DFT results

MoCl₅ bound to hydroxylated monoclinic HfO₂(1̄11), areal OH densities: terminal 2.3/nm², bridging 2.3/nm², 0.76 intact molecules per nm² by r2SCAN+rVV10 (remark: partly dissociated, with a bond stretched by over 18%; a bond of the surface opens) -> shortest bond length between an Cl atom of the adsorbate and an Hf atom of the surface 2.69 angstrom, shortest bond length between an Mo atom of the adsorbate and an O atom of the surface 1.74 angstrom, shortest O-H···Cl hydrogen bond length, from surface H to acceptor Cl 2.55 angstrom, largest Mo-Cl bond length change, adsorbed minus free molecule 0.489 angstrom